Calculated properties

With HSE06, we obtain for a neutral Cr interstitial in CuInCrS4 (space group Imma) (28-atom cell, from the pure elements) (remark: doubtful: it includes the strain energy of another functional's geometry) a defect formation energy of -3.2 eV.